Simulation summary

When C28H20CoN8O12 (C2) is calculated with r2SCAN+rVV10, the fully spin-polarised energy range at the top of the valence band is 0.55 eV and the E_CBM(opposite spin) − E_CBM is 0.01 eV. We ran r2SCAN+U+rVV10 on CsBiVCl6 (P312) and found that its fully spin-polarised energy range at the top of the valence band is 1.92 eV and its E_CBM(opposite spin) − E_CBM is 0.04 eV. We ran r2SCAN on CsEuTe3O8 (P-1) and found that its fully spin-polarised energy range at the top of the valence band is 0.17 eV and its E_CBM(opposite spin) − E_CBM is 3.51 eV. When V3SBr7 (Cm) is calculated with r2SCAN+U+rVV10, the fully spin-polarised energy range at the top of the valence band is 0.57 eV and the E_CBM(opposite spin) − E_CBM is 1.07 eV. We ran r2SCAN on Na5CuF8 (Cmmm) and found that its fully spin-polarised energy range at the top of the valence band is 0.25 eV and its E_CBM(opposite spin) − E_CBM is 4.81 eV. We ran r2SCAN+U on Cs2KUCl6 (Fm-3m) and found that its fully spin-polarised energy range at the top of the valence band is 3.51 eV and its E_CBM(opposite spin) − E_CBM is 0.04 eV. We ran r2SCAN+U on BaCaCoF6 (P-31c) and found that its fully spin-polarised energy range at the top of the valence band is 0.88 eV and its E_CBM(opposite spin) − E_CBM is 0.56 eV. We ran r2SCAN+rVV10 on NaLiNbCl6 (P-31c) and found that its fully spin-polarised energy range at the top of the valence band is 2.49 eV and its E_CBM(opposite spin) − E_CBM is 0.45 eV. When Ca9Ga10Nb2Si6O42 (P1) is calculated with r2SCAN, the fully spin-polarised energy range at the top of the valence band is 0.01 eV and the E_CBM(opposite spin) − E_CBM is 3.34 eV. We ran r2SCAN+U on BaFeNpO5 (C2/c) and found that its fully spin-polarised energy range at the top of the valence band is 0.93 eV and its E_CBM(opposite spin) − E_CBM is 0.48 eV. When Rb3Sc2USe6 (C2/m) is calculated with r2SCAN+rVV10, the fully spin-polarised energy range at the top of the valence band is 1.93 eV and the E_CBM(opposite spin) − E_CBM is 0.16 eV. We ran r2SCAN+U on MgV8(PO4)12 (P1) and found that its fully spin-polarised energy range at the top of the valence band is 1.02 eV and its E_CBM(opposite spin) − E_CBM is 0.14 eV.